Calculated properties

1. Ge2LaNiZn (space group I-4m2, tetragonal): rSCAN (remark: doubtful: it includes the strain energy of another functional's geometry) formation energy from the elements -0.6 eV atom⁻¹
2. Al2Rh (space group C2/m, monoclinic): LDA (remark: doubtful: it includes the strain energy of another functional's geometry) formation energy from the elements -0.6 eV atom⁻¹
3. Ca2GaIrN (space group P4/mmm, tetragonal): vdW-DF-cx formation energy from the elements -0.7 eV atom⁻¹
4. Co3V2 (space group I4/mmm, tetragonal): PBEsol formation energy from the elements -0.1 eV atom⁻¹
5. ClHLi2O (space group P4mm, tetragonal): optB88-vdW formation energy from the elements -1.9 eV atom⁻¹
6. Ba3S7Sn2 (space group I4/mmm, tetragonal): r2SCAN formation energy from the elements -1.5 eV atom⁻¹
7. MoRh5 (space group P-62m, hexagonal): PBEsol formation energy from the elements -0.2 eV atom⁻¹
8. AgCdScY (space group F-43m, cubic): HSE06 (remark: doubtful: it includes the strain energy of another functional's geometry) formation energy from the elements -0.3 eV atom⁻¹